[PBEsol + Landauer transport] Mn at the Σ5(001) twist GB in fcc Cu, solute in place of Cu, solute density per area 3.13 nm⁻² (remark: the same calculation in r2SCAN missed its lab check on pure metals' clean boundaries; what a magnetic solute adds depends strongly on the functional; may not be converged): specific resistance added to the clean boundary's = 0.111 fΩ m², specific resistance = 0.271 fΩ m², mean electron reflection probability = 23.1 %, Landauer conductance per area = 0.8536 ×10¹⁵ S/m²
[PBEsol + SOC + Landauer transport] F at the Σ7 (321)[-111] symmetric tilt grain boundary in fcc Ir, substituting for Ir, 3.62 solute atoms per nm² (remark: the same calculation in r2SCAN missed its lab check on pure metals' clean boundaries; the solute changed the boundary's structure; may not be converged): specific resistance added to the clean boundary's = 0.111 fΩ m², specific resistance = 0.855 fΩ m², mean electron reflection probability = 62.0 %, Landauer conductance per area = 0.7256 ×10¹⁵ S/m²